Computed values

- amorphous Ga-Zn oxide (Ga:Zn = 1:5), Zn atom (bonded to 4 O; 3.35 Å from the defect) at interstitial H (charge -1; as H on metal; nearest metals Zn at 1.7 Å, Ga at 1.8 Å, Zn at 2.2 Å, Zn at 3.0 Å and Zn at 3.1 Å): HSE06 on r2SCAN geometries (remark: such values missed their lab check; a learned potential made the glass; usually not the lowest form at this charge) ⁶⁷Zn NQCC (C_Q) 12.5 MHz
- amorphous gallium zinc oxide with an atomic Ga:Zn ratio of 1:2, Zn atom (bonded to 4 O; to 5 O without the defect; 3.81 Å from the defect) at an O vacancy holding two H (charge 0; as two H on metals; the missing O was bonded to 4 Zn; nearest metals Zn at 1.6 Å, Zn at 1.8 Å, Zn at 2.3 Å, Zn at 2.6 Å and Zn at 3.4 Å): r2SCAN meta-GGA (remark: such values missed their lab check; a learned potential made the glass) ⁶⁷Zn NQCC (C_Q) 9.4 MHz, EFG asymmetry parameter η 0.86
- amorphous indium zinc oxide with an atomic In:Zn ratio of 1:5, Zn atom (bonded to 4 O; to 5 O without the defect; 2.42 Å from the defect) at an O vacancy (charge 0; the missing O was bonded to 4 Zn; nearest metals Zn at 1.7 Å, Zn at 1.7 Å, Zn at 1.8 Å, Zn at 2.4 Å and Zn at 3.2 Å): r2SCAN meta-GGA (remark: such values missed their lab check; a learned potential made the glass) ⁶⁷Zn NQCC (C_Q) 40.6 MHz, EFG asymmetry parameter η 0.07
- amorphous gallium zinc oxide with an atomic Ga:Zn ratio of 1:1, Zn atom (bonded to 4 O; 3.85 Å from the defect) at interstitial H (charge +1; as a hydroxyl; nearest metals Ga at 2.4 Å, Zn at 2.5 Å, Ga at 2.6 Å, Zn at 3.1 Å and Zn at 3.1 Å): HSE06 on r2SCAN geometries (remark: such values missed their lab check; a learned potential made the glass; includes a lasting rearrangement of the glass) ⁶⁷Zn NQCC (C_Q) -32.8 MHz